[PBEsol] tetragonal Ta2VW2C2 (I4/mmm, no. 139): volumetric mass density = 14.94 g/cc, decomposition energy (negative if stable) = 127 meV per atom, DOS at EF = 0.52 per eV per atom
[r2SCAN] cubic CeNiPb (F-43m, no. 216): volumetric mass density = 9.73 g/cc, decomposition energy (negative if stable) = 3 meV per atom, cohesive energy per atom = 4.32 eV/atom
[r2SCAN] CaLaCoN2 (Pnma): volumetric mass density = 5.34 g/cc, decomposition energy (negative if stable) = -2 meV per atom, cohesive energy per atom = 5.10 eV/atom
[r2SCAN+rVV10] cubic copper tantalum telluride (P-43m, no. 215): volumetric mass density = 7.13 g/cc, decomposition energy (negative if stable) = -70 meV per atom, cohesive energy per atom = 4.14 eV/atom
[r2SCAN] gamma-manganese monosulfide: volumetric mass density = 3.38 g/cc, decomposition energy (negative if stable) = -96 meV per atom, cohesive energy per atom = 4.20 eV/atom [experimental value: density 3.248 g/cm³ (wurtzite); MnS (Fm-3m): cohesive energy 773.7 kJ/mol (298.15 K, atomisation enthalpy at 298 K)]
[r2SCAN] tetragonal YSb2O4Cl (P4212, no. 90): volumetric mass density = 5.36 g/cc, decomposition energy (negative if stable) = -39 meV per atom, cohesive energy per atom = 4.97 eV/atom
[r2SCAN] tetragonal VMnCo4Ge2 (P4/mmm, no. 123): volumetric mass density = 8.64 g/cc, decomposition energy (negative if stable) = -5 meV per atom, cohesive energy per atom = 4.60 eV/atom, DOS at EF = 0.20 per eV per atom
[r2SCAN+rVV10] cubic Sr4SiBi4 (P-43n, no. 218): volumetric mass density = 6.22 g/cc, decomposition energy (negative if stable) = 52 meV per atom, cohesive energy per atom = 3.39 eV/atom